Within r2SCAN on r2SCAN+rVV10 geometries, one NH3 molecule in a-SiN:H with 20 at.% H (Si$_{44}$N$_{62}$H$_{26}$ model) (at the bottleneck of one simulation cell, in a ring of 7 Si and 7 N, centered 1.45 Å from the nearest atom of the unperturbed glass, shortest contact H–H 1.67 Å) (remark: not checked against measurements; the glass is a bond-switching model; bonds of the glass change; for the intact gas, which may also react with the glass; a lower path may be missing; counted from a lower form of the glass) is found to have a migration barrier from the lowest-energy site to the highest saddle point on the most favorable path through the glass of 3.21 eV.